When a Ga atom (bonded to 4 O; 3.74 Å from the defect) at an O vacancy holding two H (charge 0; as two H on metals; the missing O was bonded to 3 Ga; nearest metals Ga at 1.9 Å, Ga at 2.1 Å, Ga at 2.6 Å, Ga at 3.0 Å and Ga at 3.4 Å) in amorphous Ga-Zn-O with Ga:Zn = 5:1 is calculated with LAK on r2SCAN geometries (remark: such values missed their lab check; a learned potential made the glass), the ⁷¹Ga NMR quadrupolar coupling parameter C_Q is -23.0 MHz.

When a Ga atom (bonded to 5 O; 3.56 Å from the defect) at an O vacancy holding one H (charge -1; as H on metal; the missing O was bonded to 2 Ga and 1 Zn; nearest metals Ga at 1.4 Å, Zn at 1.8 Å, Ga at 2.2 Å, Ga at 3.1 Å and Ga at 3.2 Å) in amorphous Ga-Zn oxide (Ga:Zn = 2:1) is calculated with LAK on r2SCAN geometries (remark: such values missed their lab check; a learned potential made the glass; metals trap two of the electrons), the ⁷¹Ga NMR quadrupolar coupling parameter C_Q is 14.7 MHz.

When a Ga atom (bonded to 4 O; 2.95 Å from the defect) at an O vacancy (charge +2; the missing O was bonded to 1 In and 2 Ga; nearest metals In at 1.9 Å, Ga at 2.5 Å, Ga at 2.6 Å, Ga at 3.0 Å and Ga at 3.3 Å) in a-InGaZnO (In:Ga:Zn = 2:3:1) is calculated with HSE06 on r2SCAN geometries (remark: such values missed their lab check; a learned potential made the glass), the ⁷¹Ga NMR quadrupolar coupling parameter C_Q is 16.3 MHz.

When a Ga atom (bonded to 4 O; 3.04 Å from the defect) at interstitial H (charge +1; as a hydroxyl; nearest metals Ga at 2.4 Å, In at 2.7 Å, Ga at 3.0 Å, Zn at 3.1 Å and Ga at 3.4 Å) in amorphous In-Ga-Zn oxide (In:Ga:Zn = 1:4:1) is calculated with LAK on r2SCAN geometries (remark: such values missed their lab check; a learned potential made the glass), the ⁷¹Ga NMR quadrupolar coupling parameter C_Q is -16.2 MHz.

We ran LAK on r2SCAN geometries on a Ga atom (bonded to 4 O; 2.67 Å from the defect) at an O vacancy holding one H (charge -1; as H on metal; the missing O was bonded to 1 In and 2 Ga; nearest metals Ga at 1.6 Å, Ga at 2.0 Å, In at 2.2 Å, Ga at 3.3 Å and Ga at 3.3 Å) in amorphous In-Ga-O with In:Ga = 1:5 (remark: such values missed their lab check; a learned potential made the glass; metals trap two of the electrons, and in HSE06 such forms are almost never as stable as charge +1) and found that its ⁷¹Ga NMR quadrupolar coupling parameter C_Q is -13.3 MHz.

We ran LAK on r2SCAN geometries on a Ga atom (bonded to 4 O; 3.34 Å from the defect) at an O vacancy holding one H (charge +1; as H on metal; the missing O was bonded to 3 Ga; nearest metals Ga at 1.7 Å, Ga at 2.1 Å, Ga at 2.3 Å, Ga at 3.3 Å and Ga at 3.3 Å) in amorphous Ga2O3 (remark: such values missed their lab check; a learned potential made the glass; the sign means little, as η is near 1) and found that its ⁷¹Ga NMR quadrupolar coupling parameter C_Q is 18.0 MHz.

We ran r²SCAN on a Ga atom (bonded to 5 O; 3.93 Å from the defect) at an O vacancy (charge +2; the missing O was bonded to 2 In, 1 Ga and 1 Zn; nearest metals Ga at 2.1 Å, In at 2.3 Å, Zn at 2.6 Å, In at 3.1 Å and Zn at 3.3 Å) in amorphous In-Ga-Zn oxide (In:Ga:Zn = 1:2:1) (remark: such values missed their lab check; a learned potential made the glass) and found that its ⁷¹Ga NMR quadrupolar coupling parameter C_Q is -27.7 MHz and its EFG asymmetry parameter η is 0.27.

When a Ga atom (bonded to 5 O; 3.96 Å from the defect) at an O vacancy (charge 0; the missing O was bonded to 4 Zn; nearest metals Zn at 1.8 Å, Zn at 1.8 Å, Zn at 1.9 Å, Zn at 3.0 Å and Ga at 3.3 Å) in amorphous Ga-Zn-O with Ga:Zn = 1:1 is calculated with r²SCAN (remark: such values missed their lab check; a learned potential made the glass), the ⁷¹Ga NMR quadrupolar coupling parameter C_Q is 24.8 MHz and the EFG asymmetry parameter η is 0.87.

We ran HSE06 on r2SCAN geometries on a Ga atom (bonded to 4 O and 1 H; to 4 O without the defect; 1.71 Å from the defect) at an O vacancy holding one H (charge +1; as H on metal; the missing O was bonded to 3 Ga; nearest metals Ga at 1.7 Å, Ga at 2.0 Å, Ga at 2.3 Å, Ga at 3.3 Å and In at 3.5 Å) in amorphous In-Ga oxide (In:Ga = 1:1) (remark: such values missed their lab check; a learned potential made the glass) and found that its ⁷¹Ga NMR quadrupolar coupling parameter C_Q is -22.1 MHz.

When a Ga atom (neighbours O at 1.91, 1.93, 2.05, 2.10 and 2.12 Å; H at 1.76 Å; nearest metal Ga at 2.99 Å; 1.76 Å from the defect) at an O vacancy with one H 3.6 Å away (charge -1; as H on metal; the missing O was bonded to 2 In and 1 Ga; the metals nearest to the vacant site are Zn at 1.5 Å, In at 1.9 Å, Zn at 2.1 Å, Zn at 2.6 Å and Ga at 3.0 Å) in InGaZnO₄ quenched into the amorphous state at 270 K ps⁻¹ is calculated with r²SCAN (remark: such values missed their lab check; a learned potential made the glass; metals trap two of the electrons, and in HSE06 such forms are almost never as stable as charge +1; includes a lasting rearrangement of the glass), the ⁷¹Ga NMR quadrupolar coupling parameter C_Q is 17.1 MHz and the EFG asymmetry parameter η is 0.53.

When a Ga atom (neighbours O at 1.85, 1.87, 1.88 and 2.24 Å; H at 1.71 Å; nearest metal In at 3.02 Å; 1.71 Å from the defect) at an O vacancy holding two H (charge 0; as two H on metals; the missing O was bonded to 1 In and 2 Ga; nearest metals Ga at 2.1 Å, In at 2.1 Å, Ga at 2.4 Å, Ga at 3.2 Å and In at 3.7 Å) in amorphous In-Ga-Zn oxide (In:Ga:Zn = 3:2:1) is calculated with LAK on r2SCAN geometries (remark: such values missed their lab check; a learned potential made the glass), the ⁷¹Ga NMR quadrupolar coupling parameter C_Q is -5.1 MHz and the EFG asymmetry parameter η is 0.55.